DFT results

Calculations on monoclinic Li2CdSiSe2STe (space group Cm) (+0.8% equibiaxial strain in (001)) with HSE06 yield a theoretical Eg (direct) of 2.710 eV.
Calculations on cubic Fe3PdP (space group Pm-3m) with r²SCAN yield a net magnetic moment μ of 1.73 Bohr magnetons per atom.